First-principles data

compound; space group; system; method; E_vac − E_VBM [eV]
CaCo(CO3)2(10-14) slab; No. 148; terminated by O over O and C, from the bulk band edges; r²SCAN+U; 6.3
AgCuGa2Se4(102) slab; No. 82; terminated by Se over AgCuGa2Se2, from the bulk band edges; r²SCAN; 5.2